Computed values

Crystal; Symmetry; Method; Calculated band gap [eV]
monoclinic Cl₅Rb; Cm, monoclinic; DFT-HSE06; 3.60